When the (110) hafnium monosulfide surface (space group #109) (film 8.3 angstroms in thickness) is calculated with PET-OMat-S (machine-learned potential), the surface energy is 1.43 J/m2.
We ran SG4 on the (001) surface of ZrBi (space group P4/nmm) (18.8 Å film) and found that its surface energy is 0.35 J/m2.
When the (100) Ir₅Ru₄V₄ surface (space group #87) (film 9.7 angstroms in thickness) is calculated with hybrid DFT (HSE06) (remark: doubtful: it includes the strain energy of another functional's geometry), the surface energy is 3.44 J/m2.
We ran PET-MAD-S 1.6 (machine-learned potential) on the (11-20) surface of SrRh2Zn (space group R-3m) (10.9 Å film) and found that its surface energy is 1.30 J/m2.